compound  space group  system  method  remark  result
α-cristobalite SiO2(101) with 4.9 single silanols per nm²  -  band of the bend of OH bonded to Si (mixed with the Si-O stretch of OH bonded to Si; motion of the slab's own bonds; 4 modes per cell) at the reacting site before the step O-H* + SiMe2(NMe2)2 → O-SiMe2(NMe2)* + HNMe2, 1.6 nm² cell  rev-vdW-DF2  not checked against measurements  infrared intensity per cell for polarization perpendicular to the surface 88 km/mol
diamond cubic Si  #227  C–Ga defect pair (C_{i}–Ga_{Si}), net spin 1 μB at charge 0 and 0 μB at charge -1, in a metastable form at charge -1  HISS + one-dimensional multiphonon theory with HSE06 coupling  such values missed their lab check badly, and real capture can be far faster  electron capture cross section by direct multiphonon emission at room temperature for the defect in charge state 0 4.7e-15 cm²